Simulation summary

Within transition-state theory on HSE06-D3(BJ)//r²SCAN+rVV10, the reaction Ga-N-H* + TaCl5 → Ga-N-TaCl4* + HCl (next cycle's ligand exchange; following N-H* + GaMe3 → N-GaMe2* + CH4 and then N-GaMe2* + NH3 → N-GaMe(NH2)* + CH4 and then N-GaMe(NH2)* + NH3 → N-Ga(NH2)2* + CH4; the grafted Ga is bonded to one N and one NH2 of the surface) on β-Si3N4(0001) with 6.0 NH2 and 6.0 NH per nm² (1.50 nm² cell) (remark: r2SCAN+rVV10 missed its lab check on barriers; the products lie above the transition state) is found to have a log10(k/s⁻¹) for barrier crossing from an intermediate at 100 °C of 5.6, a log10(k/s⁻¹) for barrier crossing from an intermediate at 200 °C of 7.5, a log10(k/s⁻¹) for barrier crossing from an intermediate at 300 °C of 8.7 and a log10(k/s⁻¹) for barrier crossing from an intermediate at 400 °C of 9.5.
The reaction O-H* + V(NMe2)4 → O-V(NMe2)3* + HNMe2 (first ligand exchange) on hydroxylated monoclinic HfO2(-111), with 2.3 terminal OH and 2.3 bridging OH per nm² (1.31 nm² cell) was studied in transition-state theory on ωB97M-V//r²SCAN+rVV10 (remark: r2SCAN+rVV10 missed its lab check on barriers; a lower path may exist), where its common logarithm of the rate constant in s⁻¹ for the adsorbed reactant to cross the barrier at 100 °C equals 8.6, its common logarithm of the rate constant in s⁻¹ for the adsorbed reactant to cross the barrier at 200 °C equals 9.4, its common logarithm of the rate constant in s⁻¹ for the adsorbed reactant to cross the barrier at 300 °C equals 10.0 and its common logarithm of the rate constant in s⁻¹ for the adsorbed reactant to cross the barrier at 400 °C equals 10.4.
Within transition-state theory on r²SCAN+rVV10, the reaction PH2* + H* → PH* + H2(g) (elimination from an adsorbed fragment; the group's H leaves with the other site's H) at the two atoms of one dimer (Ge-PH2 and Ge-H) on otherwise H-covered Ge(001)-2×1 (2.56 nm² cell) (remark: not checked against measurements) is found to have a common logarithm of the reaction rate constant over the barrier (s⁻¹) at T = 300 °C of -3.5, a common logarithm of the reaction rate constant over the barrier (s⁻¹) at T = 400 °C of -0.9 and a common logarithm of the reaction rate constant over the barrier (s⁻¹) at T = 500 °C of 1.1.
Within transition-state theory on rev-vdW-DF2//r²SCAN+rVV10, the reaction AlMe2* → AlMe* + Me* (further dissociation; following AlMe3 → AlMe2* + Me*; the grafted Al is bonded to three Pt of the surface) on bare Pt(111) (1.07 nm² cell) (remark: not checked against measurements; a ligand had already left the adsorbed group, unlike in the equation; its electronic state is in doubt; the starting fragment isn't quite the equation's; the starting surface has a lower form) is found to have a log10 kIS→TS (k in s⁻¹, IS = start of the path) at 100 °C of -7.3, a log10 kIS→TS (k in s⁻¹, IS = start of the path) at 200 °C of -3.3, a log10 kIS→TS (k in s⁻¹, IS = start of the path) at 300 °C of -0.7 and a log10 kIS→TS (k in s⁻¹, IS = start of the path) at 400 °C of 1.2.
The reaction CH3* + H* → CH4(g) (recombinative desorption) at two top atoms that face each other across a trough (Si-CH3 and Ge-H) on otherwise H-passivated Si(110) surface (cell area 1.25 nm²) was studied in transition-state theory on HSE06-D3(BJ)//r²SCAN+rVV10 (remark: r2SCAN+rVV10 missed its lab check on barriers), where its base-10 logarithm of the first-order rate constant in s⁻¹ from the initial state at 400 °C equals -6.5, its base-10 logarithm of the first-order rate constant in s⁻¹ from the initial state at 600 °C equals -2.0, its base-10 logarithm of the first-order rate constant in s⁻¹ from the initial state at 800 °C equals 0.8 and its base-10 logarithm of the first-order rate constant in s⁻¹ from the initial state at 1000 °C equals 2.8.
The reaction O-SiMe2(OMe)* + H2O → O-SiMe2(OH)* + MeOH (co-reactant's ligand exchange; following O-H* + SiMe2(OMe)2 → O-SiMe2(OMe)* + MeOH; the grafted Si is bonded to one O of the surface) on α-cristobalite SiO2(101) slab with 4.9 single Si–OH groups per square nanometer of surface (cell area 1.63 nm²) was studied in transition-state theory on HSE06-D3(BJ)//r²SCAN+rVV10 (remark: r2SCAN+rVV10 missed its lab check on barriers; a higher saddle may lie on the way), where its lg(k/s⁻¹) for passage over the barrier from the adsorbed state at 300 °C equals -0.1 and its lg(k/s⁻¹) for passage over the barrier from the adsorbed state at 400 °C equals 1.6.
Within transition-state theory on r²SCAN+rVV10, the ligand transfer F* + HI → I* + HF, which hands I to a top In atom (originally bonded to 6 F) on InF3(01-12) (1.17 nm² supercell) (remark: this method missed its lab check on barriers) is found to have a lg(k/s⁻¹) at 150 °C, reactant already adsorbed of 10.6, a lg(k/s⁻¹) at 250 °C, reactant already adsorbed of 11.1 and a lg(k/s⁻¹) at 350 °C, reactant already adsorbed of 11.4.
The reaction SbH3(g) → SbH2* + H* (dissociative adsorption) at the two atoms of the upper terrace's last dimer (bare Si and bare Si) on otherwise hydrogen-terminated Si(001) 2x1 surface with rebonded SB-type steps (4.73 nm² supercell) was studied in transition-state theory on HSE06-D3(BJ)//r²SCAN+rVV10 with a ωB97M-V cluster correction (remark: r2SCAN+rVV10 missed its lab check on barriers; a barrierless path may exist; a lower path may exist), where its common logarithm of the rate constant in s⁻¹ for the adsorbed reactant to cross the barrier at 800 °C equals 11.8 and its common logarithm of the rate constant in s⁻¹ for the adsorbed reactant to cross the barrier at 1000 °C equals 11.9.
Within transition-state theory on r²SCAN+rVV10, the reaction NH3 → NH2* + H* (dissociative adsorption) on clean tantalum (110) surface (1.23 nm² supercell) (remark: this method missed its lab check on barriers) is found to have a common logarithm of the rate constant in s⁻¹ for the adsorbed reactant to cross the barrier at 100 °C of 6.5, a common logarithm of the rate constant in s⁻¹ for the adsorbed reactant to cross the barrier at 200 °C of 7.7, a common logarithm of the rate constant in s⁻¹ for the adsorbed reactant to cross the barrier at 300 °C of 8.5 and a common logarithm of the rate constant in s⁻¹ for the adsorbed reactant to cross the barrier at 400 °C of 9.0.
Within transition-state theory on r²SCAN+rVV10, the reaction RuO4 → RuO3* + O* (dissociative adsorption) on clean iridium (111) surface (1.02 nm² supercell) (remark: this method missed its lab check on barriers; a barrierless path may exist; a lower path may exist) is found to have a common logarithm of the rate constant in s⁻¹ for the adsorbed reactant to cross the barrier at 100 °C of 7.9, a common logarithm of the rate constant in s⁻¹ for the adsorbed reactant to cross the barrier at 200 °C of 9.0, a common logarithm of the rate constant in s⁻¹ for the adsorbed reactant to cross the barrier at 300 °C of 9.7 and a common logarithm of the rate constant in s⁻¹ for the adsorbed reactant to cross the barrier at 400 °C of 10.2.
The reaction O-H* + O-Sn(OMe)3* → (O)2Sn(OMe)2* + MeOH (later ligand exchange; following O-H* + Sn(OMe)4 → O-Sn(OMe)3* + MeOH; the grafted Sn is bonded to one O and one OH of the surface) on hydroxylated (110) face of rutile SnO2 with 4.7 terminal OH and 4.7 bridging OH per nm² (1.29 nm² supercell) was studied in transition-state theory on r²SCAN+rVV10 (remark: this method missed its lab check on barriers; a lower path may exist; sensitive to the slab's thickness; the products lie above the transition state; the starting surface has a lower form), where its common logarithm of the reaction rate constant over the barrier (s⁻¹) at T = 100 °C equals 7.0, its common logarithm of the reaction rate constant over the barrier (s⁻¹) at T = 200 °C equals 8.2, its common logarithm of the reaction rate constant over the barrier (s⁻¹) at T = 300 °C equals 9.0 and its common logarithm of the reaction rate constant over the barrier (s⁻¹) at T = 400 °C equals 9.5.
Within transition-state theory on RPBE//r²SCAN+rVV10, the reaction O-H* + Al(OMe)3 → O-Al(OMe)2* + MeOH (first ligand exchange) on (0001) surface of α-Al2O3, hydroxylated with 15.3 bridging OH per nm² (cell area 1.37 nm²) (remark: r2SCAN+rVV10 missed its lab check on barriers; the products lie above the transition state) is found to have a lg(k/s⁻¹) for passage over the barrier from the adsorbed state at 100 °C of 10.3, a lg(k/s⁻¹) for passage over the barrier from the adsorbed state at 200 °C of 10.9, a lg(k/s⁻¹) for passage over the barrier from the adsorbed state at 300 °C of 11.2 and a lg(k/s⁻¹) for passage over the barrier from the adsorbed state at 400 °C of 11.5.
Within transition-state theory on HSE06-D3(BJ)//r²SCAN+rVV10, the etch step *InCl2 + Cl2(g) → *InCl2-Cl + Cl (on 1 P), where Cl is shared with In (Cl2 splitting its Cl-Cl bond; once the site has reacted with 2 Cl2) on unpassivated InP(110) surface (1.47 nm² supercell) (remark: not checked against measurements; a barrierless path may exist; a higher saddle may lie on the way; a lower path may exist; the reference surface relaxed to a lower form; the saddle covers only a later part of the step) is found to have a common logarithm of k in s⁻¹ from the starting state of the path, 25 °C of -4.2, a common logarithm of k in s⁻¹ from the starting state of the path, 250 °C of 2.9 and a common logarithm of k in s⁻¹ from the starting state of the path, 600 °C of 6.7.
Within transition-state theory on ωB97M-V//r²SCAN+rVV10, the reaction BH3(g) → BH2* + H* (dissociative adsorption) at two bonded surface atoms (bare C and bare C) on diamond (110) (H-terminated apart from the reacting site) (1.07 nm² supercell) (remark: r2SCAN+rVV10 missed its lab check on barriers) is found to have a common logarithm of the rate constant in s⁻¹ for the adsorbed reactant to cross the barrier at 900 °C of 12.4 and a common logarithm of the rate constant in s⁻¹ for the adsorbed reactant to cross the barrier at 1100 °C of 12.5.
Within transition-state theory on r²SCAN+rVV10, the reaction Ga(CH3)2* + H* → GaCH3* + CH4(g) (elimination from an adsorbed fragment; the group's CH3 leaves with the other site's H) at two bonded surface atoms (In-H and N-Ga(CH3)2) on InN (10-10) surface, otherwise clean (1.61 nm² supercell) (remark: not checked against measurements; a carrier lies partly on the slab's underside; the surface rearranged as it relaxed) is found to have a common logarithm of the reaction rate constant over the barrier (s⁻¹) at T = 400 °C of -0.1, a common logarithm of the reaction rate constant over the barrier (s⁻¹) at T = 550 °C of 2.3 and a common logarithm of the reaction rate constant over the barrier (s⁻¹) at T = 700 °C of 3.9.
Within transition-state theory on HSE06-D3(BJ)//r²SCAN+rVV10, the reaction AsH2C(CH3)3(g) → AsHC(CH3)3* + H* (dissociative adsorption; AsHC(CH3)3 goes to the Ge atom and H to the Sn atom) at neighbouring atoms of two dimers in one row (bare Ge and bare Sn) on clean Ge(001)-(2×1) (2.56 nm² supercell) (remark: r2SCAN+rVV10 missed its lab check on barriers) is found to have a common logarithm of the rate constant in s⁻¹ for the adsorbed reactant to cross the barrier at 300 °C of 5.4, a common logarithm of the rate constant in s⁻¹ for the adsorbed reactant to cross the barrier at 400 °C of 6.5 and a common logarithm of the rate constant in s⁻¹ for the adsorbed reactant to cross the barrier at 500 °C of 7.3.